First-principles data

Q: What does r2SCAN+rVV10 give for the reaction Ru(cymene)(chd) → Ru(chd)* + cymene* (Ru(cymene)(chd) = (1,3-cyclohexadiene)(p-cymene)ruthenium) on bare TiSi2 (C54) (001) (lateral cell area: 1.57 nm²) (remark: other bonds change too; the saddle covers only part of the step; the saddle may be that of another motion; the slab has a lower form)?
A: The smallest of the 6 scissile ruthenium–carbon bond distances at the transition state is 2.30 Å, the longest of the 6 scissile Ru–C bond lengths in the TS geometry is 4.06 Å and the lower bound on ν_imag of the transition state is 46 cm⁻¹.